Calculated properties

When an N atom (in a molecule with no bond to the surface; bonded to 2 N; accepting an H bond from O) of intact adsorbed benzotriazole on hydroxylated α-Al2O3(0001), with 15.3 bridging OH per nm² (coverage 0.73 per nm²) is calculated with HSE06 ΔSCF on r2SCAN+rVV10 geometries (remark: its lab check passed, but had no case like this), the core-level N 1s binding energy (from the vacuum level of the adsorbate-free surface, calibrated to one measured line) is 405.04 eV.

When a Si atom (bonded to 1 H at 1.48 Å, 2 Si at 2.34 to 2.36 Å and 1 Ge at 2.39 Å; bonded to the added H; 1.5 Å into the Si0.75Ge0.25 from the Si0.75Ge0.25/SiO2 interface at the channel's upper face) at a Si vacancy with added 3 H (charge +1; 2.9 Å into the Si0.75Ge0.25 from the Si0.75Ge0.25/SiO2 interface at the channel's upper face) in a stack of HfO2/SiO2 dielectric stack on the (001) surface of Si0.75Ge0.25 constrained in plane to the Si lattice constant is calculated with r2SCAN ΔSCF on HSE06 geometries (remark: atoms' shifts narrowly missed their lab check; one small model of the interface; the alloy is an ordered stand-in; the frozen core made Si's shifts 12% too large in test molecules), the core-level Si 2p binding-energy shift (relative to the same atom without the defect) is -0.01 eV.

We ran HSE06 on interstitial O near the interface of amorphous Al2O3 on amorphous In3GaZn2O8 (3.4 Å into the amorphous In3GaZn2O8 from interface 2, bonded to 1 In + 1 O + 1 Zn at charge 0, bonded to 1 In + 2 Zn at charge -2) (remark: one site in one model; this method missed its lab check) and found that its isotropic O-17 hyperfine coupling of the atom with the most spin (charge state -1) is -57.1 MHz.

We ran r2SCAN with HSE06 band edges on Be-site Re in alpha-BeO (remark: spin-orbit coupling matters here, and is left out; less sure for a partly filled d or f shell; the host's gap may be too narrow) and found that its transition level above valence band (+1/0) is 5.36 eV, its transition level below conduction band (+1/0) is 4.20 eV, its transition level above valence band (0/-1) is 6.58 eV and its transition level below conduction band (0/-1) is 2.98 eV.

When Mn at an interstitial site in cubic BN (optimal growth conditions for doping, Mn at -0.11 eV on a chemical-potential scale where the pure element is 0) is calculated with r2SCAN with HSE06 band edges (remark: a lower state may be missing; an unsure finite-size correction; not checked against measurements), the formation energy with Fermi level at valence band top (charge +3) is 8.41 eV and the formation energy with Fermi level at valence band top (charge +2) is 8.05 eV.

We ran HISS on interstitial hydrogen close to the interface of o-Hf0.5Zr0.5O2(100) with amorphous SiO2 (2.3 Å deep on the o-Hf0.5Zr0.5O2 side of interface 1, +1 charge state bonded to 1 O, -1 charge state bonded to 1 Si) (remark: one site in one model; a metastable level in HSE06; the H stays a proton, with its electrons on the stack's own atoms; its depth differs with its charge; the same calculation in HSE06 missed its lab check) and found that its transition level above valence band of orthorhombic Hf0.5Zr0.5O2 (+1/0) is 5.92 eV and its transition level above valence band of orthorhombic Hf0.5Zr0.5O2 (0/-1) is 2.37 eV.

When the reaction CH3CH2I* → C2H5* + I* on Ru(0001) precovered with 2.9 PF3 per nm² (1.02 nm² cell) is calculated with rev-vdW-DF2 (remark: this method missed its lab check on clean surfaces' barriers; any barrier to entering the layer is left out), the energy of the transition state relative to the gas-phase reactant is -1.12 eV.

We ran rev-vdW-DF2 on C in-diffusion at the ferromagnetic Ni(111) surface (from the most stable adsorbed state of C to its most stable absorbed state at depth ≤ 2.15 Å, at 2.1 atoms/nm²) (remark: this method missed its lab check) and found that its overall barrier (without zero-point energy) is 0.73 eV, its zero-point correction to the barrier is 0 eV and its rate prefactor (300 °C) is 6.7e+12 s⁻¹.

We ran r2SCAN on zirconium at the coincidence-lattice interface of rhodium (111) with the oxygen-terminated (0001) face of α-quartz SiO2 (substituting for Rh 1.4 Å from the interface plane, towards the SiO2, one solute atom per 0.81 nm², matched at 13:4 surface cells, rotated by 13.9°, SiO2 strained by -1.5% and -1.5%) (remark: not checked against measurements; an idealized interface, with no sites tried inside the SiO2) and found that its segregation energy from a substitutional site in bulk Rh (negative if bound) is -3.61 eV.

When an O atom (bonded to 2 In and 2 Ga; 3.64 Å from the defect) at interstitial H (charge +1; as a hydroxyl; nearest metals In at 2.5 Å, In at 2.6 Å, In at 2.8 Å, In at 2.9 Å and Ga at 3.1 Å) in amorphous indium gallium zinc oxide with an atomic ratio of In:Ga:Zn = 2:3:1 is calculated with LAK on r2SCAN geometries (remark: such values missed their lab check; a learned potential made the glass), the quadrupole coupling C_Q of ¹⁷O is 2.02 MHz.

When a free-standing (010) film of 10 cation layers cut from β (C2/m) Ga2O3 (indexed on a 12.2 × 3.0 × 5.8 Å cell, with 2 H2O taken up on each face per 69 Å² cell) is calculated with LDA on r2SCAN+rVV10 geometries (remark: not checked against measurements; sensitive to the arrangement of H), the magnitude of the difference between its faces' vacuum levels is 1.21 eV.

We ran HSE06 on r2SCAN geometries on an O atom (bonded to 2 In and 2 Zn; 3.86 Å from the defect) at interstitial H (charge +1; as a hydroxyl; nearest metals Zn at 2.4 Å, Ga at 2.4 Å, Zn at 2.6 Å, In at 2.7 Å and Ga at 3.3 Å) in amorphous indium gallium zinc oxide with an atomic ratio of In:Ga:Zn = 1:1:4 (remark: such values missed their lab check; a learned potential made the glass; includes a lasting rearrangement of the glass) and found that its quadrupole coupling C_Q of ¹⁷O is -1.76 MHz.

We ran G0W0@ωB97X-D3(BJ)//ωB97X-D3(BJ) on gaseous Cl2 (name: chlorine) (remark: not checked against measurements) and found that its binding energy of occupied level 4 (counted from the highest, with levels of like energy grouped) is 24.2 eV and its binding energy of occupied level 5 (counted from the highest, with levels of like energy grouped) is 28.8 eV.

When an N atom (in C4H12N2Sn; bonded to 2 C and Sn, and to Al of the surface) of reacted Sn(NMe2)4 (split into C4H12N2Sn (on Al and N), C2H6N (on Al and N) and C2H6N (on Al)) on pristine AlN (10-10) facet (adsorbed at a surface density of 0.59 × 10¹⁴ per cm²) is calculated with r2SCAN+rVV10 (remark: other products may be lower), the bond length N-C is 1.47 Å, the bond length N-Sn is 2.48 Å, the bond length N-Al (to the surface) is 1.93 Å and the height above the adsorbate-free surface's top heavy atom is 1.9 Å.

When a Hf atom (bonded to 5 O at 1.99 to 2.18 Å and 1 Zn at 3.06 Å; 2.0 Å from the defect's centre; at the interface) at an O vacancy (charge 0; 0.1 Å into the amorphous HfO2 from the interface) in a stack of a-HfO2 on a-In3GaZn2O8 is calculated with HSE06 ΔSCF (remark: atoms' shifts narrowly missed their lab check; one small model of the interface; the frozen core made Hf's shifts 21% too large in test molecules), the core-level Hf 4f binding-energy shift (relative to the mean line inside the amorphous HfO2 without the defect) is -0.41 eV.

When a Zn atom (bonded to 5 O at 1.97 to 2.35 Å) in amorphous indium zinc oxide with an atomic In:Zn ratio of 1:2 (quenched structure 3, no defects) is calculated with r2SCAN (remark: such values missed their lab check; a learned potential made the glass), the quadrupole coupling C_Q of ⁶⁷Zn is 25.1 MHz and the field-gradient asymmetry η is 0.57.

We ran r2SCAN on an O atom (bonded to 3 In and 1 Zn; 2.88 Å from the defect) at interstitial H (charge +1; as a hydroxyl; nearest metals In at 2.6 Å, Zn at 2.6 Å, In at 2.6 Å, In at 2.7 Å and In at 3.2 Å) in amorphous indium zinc oxide with an atomic In:Zn ratio of 1:1 (remark: not checked against measurements; a learned potential made the glass; without the cell's charged background, about 0.2 eV higher per unit of positive charge; with the core hole its sign may differ) and found that its initial-state O 1s binding-energy shift (relative to its element's mean in the defect-free film) is 0.14 eV and its initial-state O 1s binding-energy shift (relative to the same atom without the defect) is -0.15 eV.

When InP:Ca (F-43m, N_Ca = 6.1×10²⁰ cm⁻³, 3.12% of In sites) (periodic doping with neutral atoms, cell held at the pristine r2SCAN+rVV10 size and shape) is calculated with r2SCAN (remark: not checked against measurements), the mean linear lattice strain if the cell were freed is 0.255 %, the linear lattice strain per dopant density is 4.16 Å³ and the calculated change in the band gap from the dopants' lattice strain alone is -0.045 eV.

When the etch step CHF3(g) → CF (on 3 Ta) + F (on 1 Ta) + F (on 3 Ta) + H (on 1 Ta), where that H hasn't left its own atom, but only leans on the surface (CHF3 breaking its C-F bond) on unpassivated θ-TaN(0001) terminated by Ta (0.89 nm² supercell) is calculated with r2SCAN+rVV10 (remark: its electronic state is in doubt; the surface is metastable, as it has a lower form), the zero-point correction to the adsorption energy before reaction is 0.01 eV and the zero-point correction to the reaction energy (from the separated reactants to the product) is -0.14 eV.

We ran rev-vdW-DF2 on SiH2Cl adsorbed on an IrSi(011) slab (axes b < a < c), Si-terminated and precovered with 7.6 Si per nm² (supercell area of 1.57 nm²) and found that its net Bader charge on the adsorbate is 0.00 e, its work function change on adsorption is 0.14 eV and its highest harmonic wavenumber of the adsorbate is 2165 cm-1.

We ran r2SCAN on HSE06 geometries on the complex formed by O-site N and Hf-site Sn in monoclinic HfO2 (charge 0, spin 1/2, on the O site with 3 Hf at a mean 2.08 Å, about C1 symmetry, nucleus: O with 4 Hf at 2.13 to 2.25 Å, 2.98 Å from the atom with the most spin) (remark: this charge is never the stable one) and found that its quadrupole coupling eQVzz/h of ¹⁷O is -0.70 MHz and its net spin on the atom (in its Voronoi cell) is 0.014 electrons.

When adsorbed SiHCl3 on the Si-terminated CoSi2(111) slab with a preadsorbed acac coverage of 3.4 nm⁻² (1.49 nm² cell, acac: acetylacetonate) is calculated with rev-vdW-DF2 (remark: the layer rearranges into a lower form than its reference; the layer has a lower arrangement that the search missed), the net Bader charge on the adsorbate is 0.00 e, the work function change on adsorption is -0.12 eV and the highest harmonic wavenumber of the adsorbate is 2232 cm-1.

When interstitial Br in NiSi [Pnma] (most stable site, Br takes a site of Si and pushes that atom out, Br next to 6 Ni and 3 Si, one Si atom moved from its own site to a site of Ni, host Ni displaced off the lattice sites) is calculated with r2SCAN, the vibrational energy ħω of Br in the fixed host (lowest of three modes) is 17 meV, the vibrational energy ħω of Br in the fixed host (middle of three modes) is 18 meV and the vibrational energy ħω of Br in the fixed host (highest of three modes) is 21 meV.

We ran binary-encounter-Bethe (BEB) theory on G0W0 levels//ωB97X-D3(BJ) on gaseous Mo(CO)5(PF3) (name: pentacarbonyl(trifluorophosphine)molybdenum) (remark: not checked against measurements) and found that its peak total electron-impact ionization cross section is 26.3 Å² and its electron energy at the peak of the ionization cross section is 92 eV.